Computed values

HSEsol predicts that ZnHg11Cs12Sb12Se36 (Cm) has a ΔEf of -0.63 eV per atom.

HSE06+D3 gives In2CuAgTe4 (I-4) a ΔEf of -0.31 eV per atom.